PBE run on SnGeSi2O8 in P2/m, +2.4% biaxial strain in the (001) plane finished: strain energy = 12.86 meV/atom, mean in-plane normal stress in the tension-positive convention = 9.084 GPa
PBE+D3(BJ) run on HfSSe in P3m1, #156, -0.5% (0001) biaxial strain finished: strain energy = 0.613 meV/atom, mean in-plane normal stress in the tension-positive convention = -0.791 GPa
MACE-MPA-0 (machine-learned potential) run on PbSnCl4 in R-3m, #166, -3.6% (11-20) biaxial strain finished: strain energy = 12.13 meV/atom, mean in-plane normal stress in the tension-positive convention = -2.062 GPa
SevenNet-l3i5+D3(BJ) (machine-learned potential) run on TaNbV2O10 in Amm2, #38, +2% (001) biaxial strain finished: strain energy = 6.183 meV/atom, mean in-plane normal stress in the tension-positive convention = 3.070 GPa
SevenNet-l3i5 (machine-learned potential) run on HfZr2TiO8 in P-42m, #111, +0.75% uniaxial strain parallel to [001] finished: strain energy = 0.539 meV/atom, uniaxial stress σ (positive in tension) = 2.040 GPa
PET-OMAD-S (machine-learned potential) run on SnPb2S3 in I4/mmm, -1.5% uniaxial strain along [001] finished: strain energy = 2.589 meV/atom, uniaxial stress σ (positive in tension) = -2.272 GPa
EAM (force field) run on Fe7Co in Im-3m, -2.4% biaxial strain in the (001) plane finished: strain energy = 7.644 meV/atom, mean in-plane normal stress in the tension-positive convention = -4.246 GPa
r2SCAN run on CuPt-ordered InP0.5As0.5, -1% uniaxial strain parallel to [0001] finished: strain energy = 0.898 meV/atom, uniaxial stress σ (positive in tension) = -1.052 GPa
PET-OMat-S (machine-learned potential) run on ordered Ta2.5Nb2.5Ge3 in Cm, #8, [010], [100] shear strain component = +2.4% finished: strain energy = 3.922 meV/atom, τ = 3.086 GPa
PBE run on Mg3PAs in Cmme, -3% biaxial strain in the (100) plane, other dimensions held finished: strain energy = 18.70 meV/atom, mean in-plane normal stress in the tension-positive convention = -4.650 GPa
rigid-ion Morse (force field) run on ordered Mg0.5Zn0.5O in P-4m2, #115, +1.2% (100) biaxial strain finished: strain energy = 2.207 meV/atom, mean in-plane normal stress in the tension-positive convention = 2.499 GPa
PBE run on Ga4P3Sb in Amm2, +1.5% uniaxial strain along [100] finished: strain energy = 1.642 meV/atom, uniaxial stress σ (positive in tension) = 1.568 GPa